With DFT-PBEsol, we obtain for Li2LaAlTe4 in P2/m (remark: without LO-TO splitting) a highest-frequency Γ mode without LO–TO splitting of 308 1/cm.
With DFT-PBEsol, we obtain for FrLiCdTeSe in C2221 a wavenumber of the lowest-lying optical phonon at the Brillouin zone centre (negative if imaginary) of 34.87 1/cm, a mean high-frequency relative permittivity of 5.925 and a n_avg (long-wavelength limit, mean over directions) of 2.434.